monoclinic HfO2(001) (aminated, bridging NH2: 3.8 nm⁻², bridging OH: 3.8 nm⁻²), tetrakis(dimethylamido)hafnium adsorbed, 1.06 nm² supercell; ωB97M-V//r2SCAN+rVV10 (remark: not checked against measurements; crowded by its periodic images; the slab has a lower form); energy of molecular adsorption, with negative values meaning bound -1.86 eV
clean (100) surface of TiN, Mo(CO)6 adsorbed on a full inhibitor layer of butanoic acid (bound by nPrCOOH → C4H7O2* + ½ H2; 5.6 per nm²), 1.78 nm² supercell; r2SCAN+rVV10 (remark: not checked against measurements); energy of molecular adsorption, with negative values meaning bound -0.48 eV